a-InGaZnO4 model prepared by cooling at 270 K/ps, O atom (bonded to 1 In and 2 Ga; 2.63 Å from the defect) at an O vacancy holding one H (charge +1; as H on metal; the missing O was bonded to 2 In and 1 Zn; nearest metals Zn at 1.9 Å, In at 2.1 Å, In at 2.3 Å, Ga at 3.2 Å and Ga at 3.3 Å) / LAK on r2SCAN geometries (remark: such values missed their lab check; a learned potential made the glass) / quadrupole coupling C_Q of ¹⁷O 4.83 MHz
amorphous SiO2 film surface with an areal OH density of 4.1/nm², reaction O-H* + InMe3 → O-InMe2* + CH4 (InMe3 = trimethylindium), at a gas pressure of 10 Pa, in a 1.45 nm² simulation cell / transition-state theory on rev-vdW-DF2//r2SCAN+rVV10 (remark: not checked against measurements; one patch of a glass that a learned potential made; the slab has a lower form) / Arrhenius activation energy of desorption of the gaseous product (250 °C) 0.03 eV / log10 of the rate constant of desorption of the gaseous product in s⁻¹ (250 °C) 12.9